## K2NiF4-type Ba$_2$RuO$_4$ (I4/mmm, No. 139), (001)-oriented surface, 6.7 Å thick film
PBE results
γ$_{surf}$: 0.39 J/m^2